Simulation summary

Crystal  Symmetry  System  Theory  Result  observed
CZSiS (Cu2ZnSiS4)  Pmn2_1  (001) in-plane biaxial strain of +1.5%  DD-RSH-CAM  calculated band gap 3.20 eV  unstrained Cu2ZnSiS4 (orthorhombic, wurtzite-derived, Pmn21): band gap 3.04 eV
MgGeP2  I-42d  -  MACE-MPA-0 (machine-learned potential)  volume 22.3 Å³ per atom  -
Li2InAlS2Se2  P1  -  HISS  transverse speed of sound in a polycrystal 2.420 km/s; elastic Debye temperature 284.4 K  -
MgNbCuNi  F-43m  -  SevenNet-l3i5 (machine-learned potential)  shear modulus (Hill average) 42.47 GPa; Young's modulus (Hill average) 115.0 GPa; elastic constant C11 172.0 GPa; elastic constant C12 110.2 GPa; elastic constant C44 52.54 GPa; Poisson's ratio (Hill average) 0.353  -